Formula & Symmetry & Case & Functional & Remark & Result \\
\hline
solid Al2(C11H23NO3)2(Me)2 (C11H23NO3 has SMILES COCCN(CC(C)(C)[O-])CC(C)(C)[O-]) & - & crystalline molecular solid, P-1 symmetry, primitive-cell Z = 1 & rev-vdW-DF2 & - & ρ$_{calc}$ 1.262 g/cm3; lowest optical phonon frequency at Γ 59 cm⁻¹ \\
GaP & F-43m & shear plane (111), shear direction [1-10], remaining stresses zero & DFT-r2SCAN & - & τ$_{true}$ at shear strain γ = 21% 8.21 GPa; τ$_{true}$ at shear strain γ = 24.5% 8.97 GPa; τ$_{true}$ at shear strain γ = 28% 9.39 GPa; τ$_{true}$ at shear strain γ = 31.5% 9.54 GPa; τ$_{true}$ at shear strain γ = 35% 9.42 GPa; τ$_{true}$ at shear strain γ = 38.5% 9.16 GPa \\
arsenic vacancy (V_As) close to the interface of gallium-terminated GaAs(001) with HfO$_{2}$ & - & 1.8 Å into the GaAs from interface 1, the upper cation-terminated (001) face of GaAs against HfO2, at a site bonded to 4 Ga, Fermi level at the VBM of GaAs, against grey As & HISS & one site in one model; the defect moves or rebonds away from this site; not converged with the cell's size; not checked against measurements & formation energy, charge state -3 7.03 eV \\
zinc interstitial in amorphous TaB$_{2}$ & - & largest-void insertion with ionic relaxation, mean of the per-site values & RPBE on r²SCAN geometries & the same calculation in r2SCAN missed its lab check; a learned potential made the glass; other atoms move most in some hops; single hops understate the barrier to diffusion & minimum single-hop barrier 1.51 eV; solution energy at the easiest hop's saddle against bulk Zn 2.90 eV \\
amorphous gallium zinc oxide with an atomic Ga:Zn ratio of 2:1 & - & hydroxyl's O at interstitial H (charge +1) & r²SCAN ΔSCF & a learned potential made the glass; some sites include a lasting rearrangement of the glass & 1σ scatter in ΔE$_{B}$(O 1s) over 32 sites 0.44 eV \\
the aqueous cleavage of the Si-O bond of Si(CH2NH2)(OH)2-OSiH3 (a cluster model of a low-k film or a silane's monolayer) by OH⁻ & - & 3 further explicit waters, etchant at 1 mol/L, associative path & ωB97M-V/C-PCM//B3LYP-D4 & this method missed its lab check & free energy of the pre-reaction complex with respect to the isolated reactants at 25 °C -19.4 kJ mol⁻¹; activation free energy ΔG‡ from the isolated reactants to TS1 at 25 °C (H transfer with formation of the Si-O bond) 38.4 kJ mol⁻¹; free energy ΔG of the reaction intermediate referenced to infinitely separated reactants (adduct, 25 °C) 7.9 kJ mol⁻¹; Gibbs free energy of TS2 (Si–O bond cleavage) relative to the separated reactants at 25 °C 25.2 kJ mol⁻¹; ΔG of the product complex vs. separated reactants (25 °C) -5.0 kJ mol⁻¹ \\
amorphous gallium zinc oxide with an atomic Ga:Zn ratio of 1:1 & - & Zn atom (bonded to 3 O; 2.37 Å from the defect) at interstitial H (charge -1; as a hydroxyl; nearest metals Zn at 2.4 Å, Zn at 2.5 Å, Ga at 2.6 Å, Zn at 2.7 Å and Ga at 2.9 Å) & DFT-r2SCAN & such values missed their lab check; a learned potential made the glass; metals trap two of the electrons & ⁶⁷Zn C_Q 47.4 MHz; asymmetry parameter of the nuclear quadrupole interaction 0.83 \\
oxalic-acid-induced rupture of the Zr-O linkage in the Zr(OH)$_{3}$-OZr(OH)$_{3}$ cluster (a model of ZrO$_{2}$) in aqueous solution & - & 3 additional explicit H₂O, etchant at 1 mol L⁻¹, path starting with binding of the new group at the metal center & r²SCAN-D4/SMD//B3LYP-D4 & this method missed its lab check; in ωB97M-V/SMD it lies below a neighboring minimum, so is no barrier from that side; includes the metal's uptake of water; the metal may hold too few waters; forms with a further bridge, which can be much lower, were left out & ΔG of TS1 for Zr-O bond formation at 25 °C with respect to the separate reactants -91.1 kJ mol⁻¹ \\
the reaction AlH(CH3)2* → AlH(CH3)* + CH3* on Al/Rh-terminated RhAl(110) precovered with 15.8 Rh per nm² & - & 1.01 nm² cell & harmonic transition-state theory on r²SCAN+rVV10//rev-vdW-DF2 & the same calculation in rev-vdW-DF2 missed its lab check on clean surfaces' barriers; a bond is so stretched that an adsorbate may be little more than its pieces; a pose with a barely broken bond is lower; an adsorbed state may be short-lived; it may split as it lands; the barrier may be far too high, as the top wasn't joined to the reactant; no saddle, as the path falls straight to the products & log10 k$_{fwd}$ (s⁻¹) at 200 °C 9.0; log10 k$_{fwd}$ (s⁻¹) at 300 °C 9.5; log10 k$_{fwd}$ (s⁻¹) at 400 °C 9.9 \\
gas-phase ligand exchange between Ti(CH$_{3}$)Cl$_{3}$ and Al(C$_{2}$H$_{5}$)$_{3}$ to form Ti(C$_{2}$H$_{5}$)(CH$_{3}$)Cl$_{2}$ and Al(C$_{2}$H$_{5}$)$_{2}$Cl & - & - & ωB97M-V//ωB97X-D3(BJ) & not checked against measurements; DFT didn't confirm the whole path; a lower saddle may exist & TS enthalpy at 298 K relative to separated reactants (singlet pathway, step 1 of 2) -26.2 kJ mol⁻¹ \\
the gas-phase dissociative ionization e⁻ + Pt(vtms)(CO)2 → Pt(CO)2⁺ + SiMe3(vinyl) + 2 e⁻ & - & vtms: vinyltrimethylsilane & B2GP-PLYP-D3(BJ)//ωB97X-D3(BJ) & not checked against measurements & 0 K thermochemical threshold energy 10.57 eV \\
Al$_{3}$Cu$_{2}$ & P-3m1 & O at an interstitial site (O$_{\mathrm{i}}$), displacing one Cu atom from its lattice site & RPBE & not checked against measurements; a lower pair with a displaced host atom isn't counted & formation energy relative to the most stable O site in the extreme Cu-rich limit, where a native defect has zero formation energy 0.00 eV; formation energy relative to the most stable O site in the extreme Al-rich limit, where a native defect has zero formation energy 0.28 eV; defect formation energy relative to the lowest-energy O site, with chemical potentials halfway between their extremes 0.12 eV \\
antiparallel bilayer of H-WTe2 in AbA BaB stacking & - & stacking order: bottom → top, anions: uppercase & HSE06 on r²SCAN+rVV10 geometries & not checked against measurements & calculated band gap E$_{g}$ 1.42 eV \\
low-density a-InGaZnO$_{4}$ (ρ = 5.24 g/cm³) & - & O atom (neighbours Ga at 1.86 Å (which has 4 O), Zn at 1.94 Å (4 O), In at 2.21 Å (6 O)), quenched, defect-free, sample ID 5, 1 eV broadening applied, energy calibrant: measured ZnO peak & LAK with a full core hole on r²SCAN geometries & not checked against measurements; a learned potential made the glass & X-ray absorption cross-section σ at O K-edge peak 1 of 4 1.04 Mb; oxygen K-edge photoabsorption cross section at peak 2 of 4 0.78 Mb; oxygen K-edge X-ray absorption cross section at peak 3 of 4 0.48 Mb; O K-edge XAS intensity at the top of peak 4 of 4 (as a cross section) 0.49 Mb \\
the second transition state in the aqueous cleavage of the Al-Sb bond of AlCl2(H2O)-SbH2 (a cluster model of AlSb) by water & - & 3 further explicit waters, in pure water, hydrolysis; at this point: H transfer & B3LYP-D4/C-PCM & - & aluminum–antimony separation along the bond to the leaving group 4.405 Å; magnitude of the imaginary wavenumber 1257 cm⁻¹ \\
a shorted capacitor of wurtzite AlN (0001) between CoAl(110) electrodes & - & 8 cation planes thick, CsCl-type CoAl strained to fit the film, abrupt single-domain model, polarized from bottom to top, with one N vacancy in the outermost layer at the bottom interface, one per 42 Å², neutral cell, planes counted from the interface that the polarization points away from & r²SCAN+rVV10 & not checked against measurements & layer-resolved out-of-plane cation–anion polar shift (cation layer 2) 0.59 Å; layer-resolved out-of-plane cation–anion polar shift (cation layer 3) 0.60 Å; layer-resolved out-of-plane cation–anion polar shift (cation layer 4) 0.60 Å; layer-resolved out-of-plane cation–anion polar shift (cation layer 5) 0.60 Å; layer-resolved out-of-plane cation–anion polar shift (cation layer 6) 0.60 Å; layer-resolved out-of-plane cation–anion polar shift (cation layer 7) 0.60 Å \\
m-HfO$_{2}$ & - & Mg at an interstitial site (Mg$_{\mathrm{i}}$), in the q = +2 charge state & DFT-HSE06 & - & on-site IFC of Mg (softest axis) 6.0 eV/Å²; on-site IFC of Mg (intermediate axis) 19.7 eV/Å²; on-site spring constant k$_{max}$ of magnesium in the direction of greatest stiffness 28.9 eV/Å² \\
tin-doped tetragonal-phase ZrO$_{2}$ (P42/nmc), doping level 6.25% of cation sites & - & -2% biaxial strain relative to the polar phase's (111) plane, lowest-energy orientation for this phase, one Zr$_{30}$Sn$_{2}$O$_{64}$ SQS cell & r²SCAN+rVV10 & not checked against measurements & average ion-clamped dielectric constant ε$_{∞}$ 5.03 \\
a free-standing (101) film of 8 cation layers cut from polar orthorhombic (Pca21) Hf0.5Zr0.5O2 & - & polar axis c, Hf and Zr in alternate planes, with 1 HF taken up on each face per 37 Å² cell & r²SCAN+rVV10 & not checked against measurements; it may have no barrier to the lower form; only metastable & interlayer relaxation between cation layers 7 and 8 relative to the bulk (numbered from the positive polar surface) -7.3 % \\
MoCl$_{5}$ adsorbed on bare hexagonal La$_{2}$O$_{3}$(0001) & - & not dissociated, surface concentration 0.83E14 cm-2 & RPBE-D3//r²SCAN+rVV10 & not checked against measurements & adsorption energy, defined as E(adsorbate/surface) − E(surface) − E(free adsorbate) -2.83 eV \\
an O vacancy with added H near the interface of amorphous SiO2 on amorphous InGaZnO4 (model 2) & - & 5.7 Å into the amorphous SiO2 from interface 2 & DFT-r2SCAN & one site in one model; a lower state of another sort isn't counted; not checked against measurements & H binding energy with E$_{F}$ at the conduction band edge of a-InGaZnO$_{4}$ (free-atom reference, positive = bound) 3.90 eV \\
gas-phase dissociative electron attachment e⁻ + In(OH)(Me-amd)2 → In(OH)(Me-amd)⁻ + Me-amd & - & Me-amd: N,N'-dimethylacetamidinato & B2GP-PLYP-D3(BJ)//ωB97X-D3(BJ) & not checked against measurements & 0 K thermochemical threshold energy 1.67 eV \\
5-layer stack of H-MoTe2 in AbA BcB CaC BcB AbA stacking & - & stacking order: bottom → top, anions: uppercase & rev-vdW-DF2 with spin-orbit coupling & not checked against measurements & calculated band gap E$_{g}$ 0.76 eV \\
H interstitial near the Si(001) interface with SiO$_{2}$ & - & within amorphous SiO$_{2}$, 0.4 Å off interface 1, attached to 1 O in charge state q = +1, to 1 Si in charge state q = -1 & DFT-r2SCAN & one site in one model; a metastable level in HSE06; its rebonding leaves an atom further out short of a bond; the same calculation in HSE06 missed its lab check & +1/0 trap level above the silicon valence band edge 0.51 eV; 0/-1 trap level above the silicon valence band edge 0.51 eV \\
zinc-blende ZnSe & F-43m & As on Se's site, net spin 0 μB at charge +1 and 1 μB at charge 0 & HISS & - & configuration coordinate displacement ΔQ for the +1/0 transition 12.78 amu^½ Å; ΔR$_{max}$ between charge states +1 and 0 0.80 Å \\
reaction Co(EtCp)2(g) + 14 HCOOH(g) → Co(s) + 28 CO(g) + 23 H2(g) & - & - & ωB97M-V with measured sublimation enthalpies & this method missed its lab check & reaction enthalpy at 298 K 22.03 eV \\
Al on Ga's site with added H near the interface of amorphous Al2O3 on amorphous InGaZnO4 & - & 2.6 Å into the amorphous InGaZnO4 from interface 2 & DFT-r2SCAN & one site in one model; shallow levels aren't counted & stable charge state across the a-InGaZnO$_{4}$ band gap 1 e \\
decomposition of Ta(CH$_{3}$)$_{3}$Cl$_{2}$* to Ta(CH$_{3}$)$_{3}$Cl* + Cl* over silicon-terminated TaSi$_{2}$(10-12) with preadsorbed hydrogen (13.8 atoms/nm²) & - & surface cell area 1.53 nm² & RPBE//rev-vdW-DF2 & the surface itself rearranges; it binds differently on the clean surface & TS energy shift, covered minus clean surface, gas-referenced 0.53 eV \\
α-cristobalite SiO$_{2}$(101) slab with single (Q3) silanols at a coverage of 4.9 nm⁻² & - & C atom (in C5H14OSbSiTe; bonded to 3 H and Si; one of 3 alike) of the adsorbed product of the step O-Sb(OEt)2* + Te(SiMe3)2 → O-Sb(OEt)(Te(SiMe3))* + SiMe3(OEt) (earlier: Sb(OEt)3 binds at O-H and loses OEt as EtOH), 0.61 nm⁻² coverage & r²SCAN on r²SCAN+rVV10 geometries & the product may have lower forms & ground-state QTAIM charge of C -0.69 e; difference between the highest and lowest initial-state C 1s shifts of like atoms 0.06 eV \\
the reaction Mo(PhEt)* + O* → Mo* + cyclo[C(CH2CH3)(O)CHCHCHCHCH]* on Mo(110) & - & PhEt: ethylbenzene & harmonic transition-state theory on r²SCAN+rVV10//rev-vdW-DF2 & the same calculation in rev-vdW-DF2 missed its lab check on barriers; an adsorbate's ring lies on the surface, and has nearly left its metal; the saddle is only one stage's, and another may be higher; the barrier may be far too high, as the path may not begin at the reactant's lowest pose; DFT didn't follow the whole path & log10 of the forward rate constant in s⁻¹ at 200 °C, per site at unit coverages -20.2; log10 of the forward rate constant in s⁻¹ at 300 °C, per site at unit coverages -14.5; log10 of the forward rate constant in s⁻¹ at 400 °C, per site at unit coverages -10.5 \\
bare Ta(110) slab & - & C atom (in C6H18N3Ti; bonded to 3 H and N; C-N 1.47 Å; one of 5 alike) of the adsorbed product of the step Ti(NMe2)4 → Ti(NMe2)3* + NMe2*, 0.81 nm⁻² coverage & RPBE ΔSCF on r²SCAN+rVV10 geometries & not checked against measurements; the product may have lower forms & core-level C 1s binding-energy shift (relative to C bonded to 3 H and N in gaseous Ti(NMe2)4, a mean over 8 such atoms, after adding the adsorbate-free surface's work function) -0.51 eV \\
the reaction AlH(CH3)2* → AlH(CH3)* + CH3* on Al-terminated RuAl(100) precovered with 6.5 CH3 per nm² & - & 1.07 nm² cell & rev-vdW-DF2 & the layer rearranges into a higher form than its reference, and a lower one may exist & Al–C distance in the transition state, breaking bond 3.55 Å; ν‡ (magnitude of the imaginary frequency, fixed slab) 155 cm⁻¹; Bader charge on the adsorbate in the transition state (net) -0.42 e; change in forward activation energy on including zero-point energy -0.07 eV \\